DFT results

Calculations on the Cu4Ge (110) surface in I4/m, tetragonal with r2SCAN meta-GGA yield a surface energy of 1.31 J/m2. With BEEF-vdW, on RPBE's structures, we obtain for the CSbTi2 (0001) surface in P63/mmc, hexagonal an adsorption energy of H by BEEF-vdW of -0.78 eV, an adsorption energy of OH by BEEF-vdW of -2.00 eV and an adsorption energy of H less that of OH by BEEF-vdW of 1.22 eV. Calculations on a neutral Fe vacancy (V_Fe) in Al2Fe3Ga in Pmmm, orthorhombic (Fe-rich) with r2SCAN meta-GGA yield a defect formation energy of 0.71 eV. Calculations on SrLaFeSnO6 in Pc with r²SCAN+U yield a density of 6.45 g/cm³ and an energy above competing phases of 24 meV/atom. Calculations on Ag2Se2SnTe in Cmc21, orthorhombic with HSE06 with spin-orbit coupling where it matters, averaged at 300 K, over all directions yield a mean hole mass in HSE06 of 0.67 mₑ. Calculations on a (010) slab of calcium scandate (CaSc2O4) in Pnma, orthorhombic with the study of adsorption in HSE06+D4 (starting from r²SCAN's structures) yield an adsorption energy of F by HSE06+D4 of -0.225 eV. With r2SCAN meta-GGA, we obtain for Cu3ScSe3 in R-3, rhombohedral a computed band gap of 1.02 eV. With r2SCAN meta-GGA, we obtain for CaSiSr in Pnma, orthorhombic a bulk modulus of 37 GPa. With r2SCAN meta-GGA, we obtain for LiPdTe in F-43m a net moment of 0.00 μB/atom. Calculations on B2CaO6Sn in R-3, rhombohedral with r2SCAN meta-GGA yield a depth of the self-trapped hole's level of 2.01 eV and a hole self-trapping energy of 0.74 eV. Calculations on Zr2Ni3Ge4 in Cmce with r2SCAN meta-GGA yield a density of 8.15 g/cm³, an energy above competing phases of 40 meV/atom, a cohesive energy of 5.14 eV/atom and a states at Fermi level of 0.44 per eV per atom. With r²SCAN+rVV10, we obtain for the (100) surface of BaIn2Te4 in I422 a surface energy of 0.31 J/m2. Calculations on the InPt2Te3 (0001) surface in P-3m1, trigonal (slab: large) with learned potential, on a structure that it relaxed and DFT didn't yield an adsorption energy of O by a learned potential, on a structure that it relaxed and DFT didn't of 2.163 eV. Calculations on Ga3O2Y6 in I4/mmm, tetragonal with r²SCAN+rVV10 yield a volume of 22.2 Å³/atom. With r2SCAN meta-GGA, we obtain for Cu4Ni5 in P-3m1, trigonal a shear modulus of 81 GPa and a Young's modulus of 214 GPa. With r²SCAN+rVV10, we obtain for Cu2S2Se2SiZn in C2, monoclinic an energy of formation of -0.57 eV/atom.